{"compound": "zinc-blende InAs", "space_group": "F-43m", "system": "interstitial Ar", "method": "DD-RSH-CAM", "distance between Ar and its nearest neighbor In in the 0 charge state [Å]": 2.81}